| Compound | Space group | Method | Result |
|---|---|---|---|
| Cs2NaIF6 | P-1 | r2SCAN meta-GGA | electron DOS effective mass 5.1 m₀; electron effective density of states (Nc) at 300 K 2.9e+20 per cm³; energy offset of the second conduction band from the first 0.14 eV; valence-band hole effective mass 6.9 m₀; hole DOS effective mass 13 m₀; effective density of states for holes at T = 300 K 1.2e+21 per cm³ |
| Rb3KNa2Br6 | C2/m | r²SCAN+rVV10 | electron DOS effective mass 0.37 m₀; electron effective density of states (Nc) at 300 K 5.6e+18 per cm³; energy offset of the second conduction band from the first 1.31 eV; valence-band hole effective mass 3.9 m₀; hole DOS effective mass 4.7 m₀; effective density of states for holes at T = 300 K 2.5e+20 per cm³ |
| C15H14BrN | Cc | r²SCAN+rVV10 | electron DOS effective mass 15 m₀; electron effective density of states (Nc) at 300 K 1.4e+21 per cm³; energy offset of the second conduction band from the first 0.00 eV; valence-band hole effective mass 3.5 m₀; hole DOS effective mass 4.2 m₀; effective density of states for holes at T = 300 K 2.2e+20 per cm³ |
| Ca2ThPuN4 | P2/m | r2SCAN meta-GGA | electron DOS effective mass 15 m₀; electron effective density of states (Nc) at 300 K 1.4e+21 per cm³; CB1–CB2 separation within the CBM spin channel 0.00 eV; valence-band hole effective mass 1.1 m₀; hole DOS effective mass 1.0 m₀; effective density of states for holes at T = 300 K 2.7e+19 per cm³ |
| Rb3KMo2O8 | P-3m1 | r2SCAN meta-GGA | electron DOS effective mass 7.6 m₀; electron effective density of states (Nc) at 300 K 5.2e+20 per cm³; energy offset of the second conduction band from the first 0.00 eV; valence-band hole effective mass 10 m₀; hole DOS effective mass 21 m₀; effective density of states for holes at T = 300 K 2.5e+21 per cm³ |
| C8H8Cl2CuNO2 | P-1 | r²SCAN+rVV10 | electron DOS effective mass 5.4 m₀; electron effective density of states (Nc) at 300 K 3.2e+20 per cm³; energy offset of the second conduction band from the first 0.15 eV; hole DOS effective mass 20 m₀; effective density of states for holes at T = 300 K 2.2e+21 per cm³; VB1–VB2 splitting 0.25 eV |
| NHS7 | Pnma | r²SCAN+rVV10 | electron DOS effective mass 2.6 m₀; electron effective density of states (Nc) at 300 K 1e+20 per cm³; energy offset of the second conduction band from the first 0.00 eV; valence-band hole effective mass 2.8 m₀; hole DOS effective mass 3.1 m₀; effective density of states for holes at T = 300 K 1.4e+20 per cm³ |
| CaMgS2 | Cmcm | r2SCAN meta-GGA | electron DOS effective mass 1.0 m₀; electron effective density of states (Nc) at 300 K 2.7e+19 per cm³; energy offset of the second conduction band from the first 0.28 eV; valence-band hole effective mass 0.76 m₀; hole DOS effective mass 0.94 m₀; effective density of states for holes at T = 300 K 2.3e+19 per cm³ |
| K2TiSeS2 | Cmcm | r²SCAN+rVV10 | electron DOS effective mass 2.5 m₀; electron effective density of states (Nc) at 300 K 1e+20 per cm³; energy offset of the second conduction band from the first 0.70 eV; valence-band hole effective mass 0.76 m₀; hole DOS effective mass 1.3 m₀; effective density of states for holes at T = 300 K 3.5e+19 per cm³ |
| KLiHfO3 | Cmcm | r2SCAN meta-GGA | electron DOS effective mass 2.6 m₀; electron effective density of states (Nc) at 300 K 1e+20 per cm³; energy offset of the second conduction band from the first 1.10 eV; valence-band hole effective mass 4.0 m₀; hole DOS effective mass 12 m₀; effective density of states for holes at T = 300 K 9.8e+20 per cm³ |
| Ba2UN3 | Cmme | r2SCAN meta-GGA | electron DOS effective mass 1.1 m₀; electron effective density of states (Nc) at 300 K 2.8e+19 per cm³; CB1–CB2 separation within the CBM spin channel 0.29 eV; valence-band hole effective mass 1.2 m₀; hole DOS effective mass 1.7 m₀; effective density of states for holes at T = 300 K 5.7e+19 per cm³ |
| yttrium(III) telluride (Y2Te3) | C2/c | r²SCAN+rVV10 | electron DOS effective mass 0.49 m₀; electron effective density of states (Nc) at 300 K 8.6e+18 per cm³; energy offset of the second conduction band from the first 0.58 eV; valence-band hole effective mass 0.43 m₀; hole DOS effective mass 0.50 m₀; effective density of states for holes at T = 300 K 8.8e+18 per cm³ |
| NaLiPaBr6 | P-31c | r²SCAN+rVV10 | electron DOS effective mass 19 m₀; electron effective density of states (Nc) at 300 K 2e+21 per cm³; CB1–CB2 separation within the CBM spin channel 0.00 eV; energy separation to the opposite-spin conduction band minimum 0.37 eV; hole DOS effective mass 27 m₀; effective density of states for holes at T = 300 K 3.4e+21 per cm³ |
| Ca4AsNSe | I4mm | r2SCAN meta-GGA | electron DOS effective mass 0.47 m₀; electron effective density of states (Nc) at 300 K 8e+18 per cm³; energy offset of the second conduction band from the first 0.57 eV; valence-band hole effective mass 0.67 m₀; hole DOS effective mass 1.0 m₀; effective density of states for holes at T = 300 K 2.7e+19 per cm³ |
| LiTlCe2S4 | Cmcm | r²SCAN+rVV10 | electron DOS effective mass 2.0 m₀; electron effective density of states (Nc) at 300 K 7.4e+19 per cm³; CB1–CB2 separation within the CBM spin channel 0.00 eV; hole DOS effective mass 24 m₀; effective density of states for holes at T = 300 K 3e+21 per cm³; E(VB) − E(VB−1) in the spin channel of the valence-band maximum 0.00 eV |
| Y4Zr3O12 | P-1 | r2SCAN meta-GGA | electron DOS effective mass 2.1 m₀; electron effective density of states (Nc) at 300 K 7.6e+19 per cm³; energy offset of the second conduction band from the first 0.37 eV; valence-band hole effective mass 3.5 m₀; hole DOS effective mass 5.8 m₀; effective density of states for holes at T = 300 K 3.5e+20 per cm³ |
| SrErInCl6 | P-31c | r²SCAN+rVV10 | electron DOS effective mass 3.5 m₀; electron effective density of states (Nc) at 300 K 1.6e+20 per cm³; energy offset of the second conduction band from the first 0.07 eV; valence-band hole effective mass 1.0 m₀; hole DOS effective mass 0.99 m₀; effective density of states for holes at T = 300 K 2.5e+19 per cm³ |
| C14H9N3O3 | P21 | r²SCAN+rVV10 | electron DOS effective mass 7.4 m₀; electron effective density of states (Nc) at 300 K 5e+20 per cm³; energy offset of the second conduction band from the first 0.00 eV; valence-band hole effective mass 19 m₀; hole DOS effective mass 14 m₀; effective density of states for holes at T = 300 K 1.4e+21 per cm³ |
| C3H5N9O3 | P21 | r²SCAN+rVV10 | electron DOS effective mass 16 m₀; electron effective density of states (Nc) at 300 K 1.6e+21 per cm³; energy offset of the second conduction band from the first 0.00 eV; valence-band hole effective mass 32 m₀; hole DOS effective mass 25 m₀; effective density of states for holes at T = 300 K 3.2e+21 per cm³ |
| NiTeO4 | Imma | r²SCAN+U | electron DOS effective mass 0.59 m₀; electron effective density of states (Nc) at 300 K 1.1e+19 per cm³; CB1–CB2 separation within the CBM spin channel 0.91 eV; valence-band hole effective mass 3.2 m₀; hole DOS effective mass 8.3 m₀; effective density of states for holes at T = 300 K 6e+20 per cm³ |
| Fr2KLaF6 | Fm-3m | r2SCAN meta-GGA | electron DOS effective mass 0.43 m₀; electron effective density of states (Nc) at 300 K 7.2e+18 per cm³; energy offset of the second conduction band from the first 1.00 eV; valence-band hole effective mass 4.1 m₀; hole DOS effective mass 24 m₀; effective density of states for holes at T = 300 K 2.9e+21 per cm³ |
| FeAl2Se3S | P1 | r2SCAN meta-GGA | electron DOS effective mass 6.3 m₀; electron effective density of states (Nc) at 300 K 4e+20 per cm³; CB1–CB2 separation within the CBM spin channel 0.26 eV; valence-band hole effective mass 9.1 m₀; hole DOS effective mass 11 m₀; effective density of states for holes at T = 300 K 9.7e+20 per cm³ |
| RbLi2Br2Cl | Cmcm | r²SCAN+rVV10 | electron DOS effective mass 0.40 m₀; electron effective density of states (Nc) at 300 K 6.3e+18 per cm³; energy offset of the second conduction band from the first 0.77 eV; valence-band hole effective mass 2.7 m₀; hole DOS effective mass 7.3 m₀; effective density of states for holes at T = 300 K 4.9e+20 per cm³ |
| Sr2Cu2ThSe5 | C2/m | r²SCAN+rVV10 | electron DOS effective mass 0.58 m₀; electron effective density of states (Nc) at 300 K 1.1e+19 per cm³; energy offset of the second conduction band from the first 0.95 eV; valence-band hole effective mass 1.2 m₀; hole DOS effective mass 1.7 m₀; effective density of states for holes at T = 300 K 5.8e+19 per cm³ |